Computed values

An O atom (bonded to 2 In and 2 Ga at 2.01 to 2.11 Å) in non-crystalline In-Ga oxide of metal composition In:Ga = 1:1 (defect-free, quenched sample 6) was studied in r2SCAN with semicore states (remark: such values missed their lab check; a learned potential made the glass), where its ¹⁷O quadrupolar coupling constant C_Q equals 2.18 MHz.
An O atom (bonded to 3 In; to 4 In without the defect; 2.65 Å from the defect) at an O vacancy (charge +2; the missing O was bonded to 3 In; nearest metals In at 2.0 Å, In at 2.3 Å, Zn at 3.3 Å, In at 3.3 Å and In at 3.6 Å) in amorphous In-Zn oxide (In:Zn = 2:1) was studied in HSE06 on r2SCAN geometries (remark: such values missed their lab check; a learned potential made the glass; the structure isn't a minimum in HSE06; includes a lasting rearrangement of the glass), where its ¹⁷O quadrupolar coupling constant C_Q equals 5.19 MHz.
Within r2SCAN with semicore states, an O atom (bonded to 3 Ga at 1.85 to 2.06 Å) in amorphous InGaZnO_x (In/Ga/Zn molar ratio 1/4/1) (defect-free, quenched sample 7) (remark: such values missed their lab check; a learned potential made the glass) is found to have a ¹⁷O quadrupolar coupling constant C_Q of 5.11 MHz.
An O atom (bonded to 3 Ga; 3.28 Å from the defect) at interstitial H (charge -1; as a hydroxyl; nearest metals Ga at 2.2 Å, Ga at 2.3 Å, In at 2.7 Å, Ga at 3.3 Å and Ga at 3.6 Å) in non-crystalline In-Ga oxide of metal composition In:Ga = 1:5 was studied in r²SCAN (remark: such values missed their lab check; a learned potential made the glass; the structure isn't a minimum in HSE06; it may ionize in a larger cell; metals trap two of the electrons, and in HSE06 such forms are almost never as stable as charge +1), where its ¹⁷O quadrupolar coupling constant C_Q equals 5.67 MHz and its quadrupolar asymmetry equals 0.38.